Calculated properties

| Compound | Symmetry | System | Method | Result |
|---|---|---|---|---|
| rock salt yttrium nitride | #225 | temperature: 300 | PBEsol | four-phonon scattering fraction for heat-carrying phonons at 300 K (BTE, PBEsol) 7.2 %; thermal-conductivity-weighted median phonon mean free path Λ_50 at 300 K (Boltzmann transport, PBEsol) 33.4 nm |
| AgInTeSe | I212121 | temperature: 300 | PBEsol | four-phonon scattering fraction for heat-carrying phonons at 300 K (BTE, PBEsol) 31.5 %; thermal-conductivity-weighted median phonon mean free path Λ_50 at 300 K (Boltzmann transport, PBEsol) 66.0 nm |
| Sc4Ga2O | #227 | temperature: 300, grain: 20 | PBEsol | four-phonon scattering fraction for heat-carrying phonons at 300 K (BTE, PBEsol) 9.2 %; thermal-conductivity-weighted median phonon mean free path Λ_50 at 300 K (Boltzmann transport, PBEsol) 16.2 nm |
| CuPdS2 | #53 | temperature: 300 | PBEsol | four-phonon scattering fraction for heat-carrying phonons at 300 K (BTE, PBEsol) 14.4 %; thermal-conductivity-weighted median phonon mean free path Λ_50 at 300 K (Boltzmann transport, PBEsol) 49.0 nm |
| Y2GaS | #63 | temperature: 300 | PBEsol | four-phonon scattering fraction for heat-carrying phonons at 300 K (BTE, PBEsol) 12.7 %; thermal-conductivity-weighted median phonon mean free path Λ_50 at 300 K (Boltzmann transport, PBEsol) 40.3 nm |
| Sc3Al5O12 | Ia-3d | temperature: 300 | PBEsol | four-phonon scattering fraction for heat-carrying phonons at 300 K (BTE, PBEsol) 6.0 % |
| Hf2InN | #194 | temperature: 300, grain: 20 | PBEsol | four-phonon scattering fraction for heat-carrying phonons at 300 K (BTE, PBEsol) 14.2 %; thermal-conductivity-weighted median phonon mean free path Λ_50 at 300 K (Boltzmann transport, PBEsol) 41.5 nm |
| HgSnAs2 | #122 | temperature: 300 | PBEsol | four-phonon scattering fraction for heat-carrying phonons at 300 K (BTE, PBEsol) 37.8 %; thermal-conductivity-weighted median phonon mean free path Λ_50 at 300 K (Boltzmann transport, PBEsol) 32.5 nm |